Simulation summary

HSE06 on r2SCAN geometries gives a Ga atom (bonded to 5 O at 1.88 to 2.06 Å) in amorphous Ga-Zn mixed oxide with a molar Ga-to-Zn ratio of 5:1 (defect-free, quenched sample 6) (remark: such values missed their lab check; a learned potential made the glass) a ⁷¹Ga C_Q of -5.5 MHz.
LAK on r2SCAN geometries predicts that a Ga atom (bonded to 5 O; 3.24 Å from the defect) at an O vacancy holding two H (charge +2; as one H on metal and a hydroxyl; the missing O was bonded to 3 Ga; nearest metals Ga at 1.8 Å, Ga at 1.9 Å, Ga at 2.3 Å, Ga at 3.0 Å and Ga at 3.7 Å) in amorphous form of Ga₂O₃ (remark: such values missed their lab check; a learned potential made the glass) has a ⁷¹Ga C_Q of 8.3 MHz.
HSE06 on r2SCAN geometries gives a Ga atom (bonded to 4 O; 3.68 Å from the defect) at an O vacancy holding one H (charge +1; as H on metal; the missing O was bonded to 1 In and 2 Ga; nearest metals Ga at 2.1 Å, In at 2.5 Å, Ga at 2.6 Å, Ga at 3.2 Å and Ga at 3.4 Å) in amorphous indium gallium zinc oxide with an atomic ratio of In:Ga:Zn = 1:4:1 (remark: such values missed their lab check; a learned potential made the glass) a ⁷¹Ga C_Q of 21.0 MHz.
r²SCAN gives a Ga atom (neighbours O at 1.90, 1.91, 1.94, 1.94 and 1.94 Å; nearest metal Ga at 2.88 Å; 2.41 Å from the defect) at interstitial H (charge +1; as a hydroxyl; nearest metals Zn at 2.3 Å, Ga at 2.4 Å, Ga at 2.9 Å, Zn at 3.0 Å and Ga at 3.1 Å) in amorphous Ga-Zn mixed oxide with a molar Ga-to-Zn ratio of 2:1 (remark: such values missed their lab check; a learned potential made the glass; includes a lasting rearrangement of the glass) a ⁷¹Ga C_Q of -12.8 MHz and a quadrupole asymmetry parameter η of 0.74.
r²SCAN predicts that a Ga atom (bonded to 5 O; 3.76 Å from the defect) at an O vacancy holding one H (charge -1; as H on metal; the missing O was bonded to 3 Ga; nearest metals Ga at 1.7 Å, Ga at 1.8 Å, Ga at 2.2 Å, In at 3.2 Å and Ga at 3.4 Å) in amorphous In-Ga mixed oxide with a molar In-to-Ga ratio of 1:5 (remark: such values missed their lab check; a learned potential made the glass; metals trap two of the electrons, and in HSE06 such forms are almost never as stable as charge +1) has a ⁷¹Ga C_Q of -18.8 MHz and a quadrupole asymmetry parameter η of 0.49.
r²SCAN predicts that a Ga atom (bonded to 5 O at 1.87 to 2.12 Å) (the higher in coupling of 2 such) in amorphous In-Ga oxide (In:Ga = 1:2) (defect-free, quenched sample 3) (remark: such values missed their lab check; a learned potential made the glass) has a ⁷¹Ga C_Q of -12.6 MHz and a quadrupole asymmetry parameter η of 0.69.
r²SCAN predicts that a Ga atom (bonded to 4 O; 3.22 Å from the defect) at an O vacancy (charge 0; the missing O was bonded to 2 Ga and 1 Zn; nearest metals Ga at 1.6 Å, Zn at 1.7 Å, Ga at 2.8 Å, Zn at 3.0 Å and Ga at 3.2 Å) in amorphous Ga-Zn mixed oxide with a molar Ga-to-Zn ratio of 1:1 (remark: such values missed their lab check; a learned potential made the glass) has a ⁷¹Ga C_Q of 13.8 MHz and a quadrupole asymmetry parameter η of 0.13.